Computed values

[HSE03] Mg2SnBr6, 2D form, biaxial in-plane strain ε = +0.8%: EA = 3.18 eV